First-principles data

Compound; System; Functional; Remark; Peak total electron-impact ionization cross section [Å²]; Electron energy at the peak of the ionization cross section [eV]
gaseous CClI3; name: chlorotriiodomethane; binary-encounter-Bethe (BEB) theory on Hartree-Fock orbitals with an ωB97M-V threshold; not checked against measurements; 19.8; 58
gaseous MoCp(NH2); name: amido(cyclopentadienyl)molybdenum; binary-encounter-Bethe (BEB) theory on Hartree-Fock orbitals with an ωB97M-V threshold; "not checked against measurements; Hartree-Fock's electronic state may differ from DFT's"; 19.4; 72
gaseous ReOCl2; name: dichlorooxorhenium; binary-encounter-Bethe (BEB) theory on Hartree-Fock orbitals with an ωB97M-V threshold; "not checked against measurements; Hartree-Fock's electronic state may differ from DFT's"; 11.2; 79
gaseous GeCl3(StBu); name: (tert-butanethiolato)trichlorogermane; binary-encounter-Bethe (BEB) theory on Hartree-Fock orbitals with an ωB97M-V threshold; not checked against measurements; 25.0; 72
gaseous WH4; name: tungsten tetrahydride; binary-encounter-Bethe (BEB) theory on Hartree-Fock orbitals with an ωB97M-V threshold; "not checked against measurements; Hartree-Fock's electronic state may differ from DFT's"; 7.36; 64
gaseous MgCl(SMe); name: chloro(methanethiolato)magnesium; binary-encounter-Bethe (BEB) theory on Hartree-Fock orbitals with an ωB97M-V threshold; not checked against measurements; 12.7; 62
gaseous TeO(OH); name: hydroxooxotellurium; binary-encounter-Bethe (BEB) theory on Hartree-Fock orbitals with an ωB97M-V threshold; not checked against measurements; 7.18; 80
gaseous ZrCp2Me2; name: bis(cyclopentadienyl)dimethylzirconium; binary-encounter-Bethe (BEB) theory on Hartree-Fock orbitals with an ωB97M-V threshold; "not checked against measurements; Hartree-Fock's electronic state may differ from DFT's"; 31.8; 73
gaseous Ir(CO)(NH3); name: ammine(carbonyl)iridium; binary-encounter-Bethe (BEB) theory on Hartree-Fock orbitals with an ωB97M-V threshold; "not checked against measurements; Hartree-Fock's electronic state may differ from DFT's"; 12.7; 76
gaseous SbH2(OMe); name: dihydrido(methoxo)antimony; binary-encounter-Bethe (BEB) theory on Hartree-Fock orbitals with an ωB97M-V threshold; not checked against measurements; 9.25; 70
gaseous C6H5Br; name: bromobenzene; binary-encounter-Bethe (BEB) theory on Hartree-Fock orbitals with an ωB97M-V threshold; not checked against measurements; 15.9; 72
gaseous Rh(MeCp)(C4H6); name: (butadiene)(methylcyclopentadienyl)rhodium; binary-encounter-Bethe (BEB) theory on Hartree-Fock orbitals with an ωB97M-V threshold; "not checked against measurements; Hartree-Fock's electronic state may differ from DFT's"; 28.3; 75
gaseous BiBr; name: bismuth monobromide; binary-encounter-Bethe (BEB) theory on Hartree-Fock orbitals with an ωB97M-V threshold; not checked against measurements; 9.58; 52
gaseous TaF4(NHtBu); name: (tert-butylamido)tetrafluorotantalum; binary-encounter-Bethe (BEB) theory on Hartree-Fock orbitals with an ωB97M-V threshold; "not checked against measurements; Hartree-Fock's electronic state may differ from DFT's"; 18.3; 95
gaseous ZnH; name: zinc monohydride; binary-encounter-Bethe (BEB) theory on Hartree-Fock orbitals with an ωB97M-V threshold; not checked against measurements; 3.90; 61
gaseous Si(nPr)Cl3; name: trichloro(propyl)silane; binary-encounter-Bethe (BEB) theory on Hartree-Fock orbitals with an ωB97M-V threshold; not checked against measurements; 19.1; 73